Computed values

monoclinic Sc5SiSe4S (C2/m) was studied in OFR2 (remark: doubtful: it includes the strain energy of another functional's geometry), where its ΔH_mix relative to Sc5SiSe5 (C2/m) and Sc5SiS5 (C2/m) equals 4.079 meV per atom.
monoclinic Sc5SiSe2S3 (C2/m) was studied in OFR2 (remark: doubtful: it includes the strain energy of another functional's geometry), where its ΔH_mix relative to Sc5SiSe5 (C2/m) and Sc5SiS5 (C2/m) equals 11.51 meV per atom.